Task: estimate the HSE06+BSE result for PSF3 (Pmn21) (at 4 GPa).
Answer: Eb^exc of the direct-exciton ground state 1.998 eV, lowest bright exciton energy 4.329 eV and index of refraction at 589 nm (excitons included) 1.709

Task: estimate the rev-vdW-DF2 result for HfVSe2Te2 (P-3m1).
Answer: formation enthalpy -0.68 eV/atom